crystal, space group, theory, result
AlSe, R-3m, HSE06+D3(BJ), average volume per atom 23.8 Å3/atom
ZrAuCl6, P-1, r2SCAN+D3(BJ), DOS near EF (about ±0.2 eV) 0.565 states/eV per atom